LiBiO3 (R-3c); PBE+D3; calculated minimum direct band gap: 0.327 eV [measured: LiBiO3 (Pccn): optical gap 1.63 eV (diffuse reflectance)]
MgZn<sub>3</sub>Se<sub>4</sub> (P3m1, no. 156), +1.5% equibiaxial strain in (0001); hybrid DFT (HSE06); calculated minimum direct band gap: 2.363 eV
SiGe<sub>5</sub>N<sub>8</sub> (Pm, no. 6); hybrid DFT (HSE06); calculated minimum direct band gap: 3.821 eV
LaAgO<sub>2</sub> (P6<sub>3</sub>/mmc, no. 194), under 20 GPa; DFT (PBE); calculated minimum direct band gap: 3.001 eV
SnGe<sub>3</sub>Br<sub>8</sub> (P-6m2, no. 187); HSE06@PBE; calculated minimum direct band gap: 2.924 eV
alpha-Ga2O3 (R-3c), +4.5% shear strain between [0001] and [1-100]; HSE06@PBE; calculated minimum direct band gap: 4.563 eV [measured: unstrained Ga2O3 (α (corundum), R-3c): smallest direct gap 5.3 eV]
ReO3-type WO<sub>3</sub>; GW (G0W0@PBE); calculated minimum direct band gap: 2.137 eV [measured: WO3 (P21/c): smallest direct gap 3.5 eV (direct optical gap, photoelectrochemical)]
Cd<sub>2</sub>SSe (R3m, no. 160); DFT (PBEsol); calculated minimum direct band gap: 0.634 eV